Computed values

Compound & System & Functional & Remark & Shortest H-Hf bond length between adsorbate and surface [Å] & Shortest Si-O bond length between adsorbate and surface [Å] & Maximum change in Si–H bond length upon adsorption [Å] & Maximum change in Si–N bond length upon adsorption [Å] \\
\hline
trisilylamine adsorbed on aminated monoclinic HfO2(001), with 3.8 bridging NH2 and 3.8 bridging OH per nm² & coverage 0.95 per nm², intact & r2SCAN+rVV10 & the surface is metastable, as it has a lower form & 2.01 & 1.73 & 0.245 & 0.100 \\